We ran HSE06 ΔSCF on r²SCAN+rVV10 geometries on a C atom (bonded to 2 H, C and Al; one of 3 alike) of intact adsorbed AlEt3 on amorphous SiO2 with 4.1 OH per nm² (coverage 0.69 per nm²) (remark: not checked against measurements; one small patch, and a learned potential made the glass; the surface is metastable, as it has a lower form; at best metastable, as a reacted form is lower) and found that its core-level C 1s binding-energy shift (relative to C bonded to 2 H, C and Al in gaseous AlEt3) is -0.96 eV.